DFT results

Within hybrid DFT (HSE06), Ca2AuAs in #225 is found to have a theoretical band-gap energy of 0.38 eV. Ba2GaNbO6 in #166 was studied in hybrid DFT (HSE06), where its theoretical band-gap energy equals 4.63 eV. Sn2OF2 in C2/m was studied in r²SCAN+rVV10, where its theoretical band-gap energy equals 2.62 eV. Li7Co3Mn2O12 in #12 was studied in hybrid DFT (HSE06), where its theoretical band-gap energy equals 3.58 eV.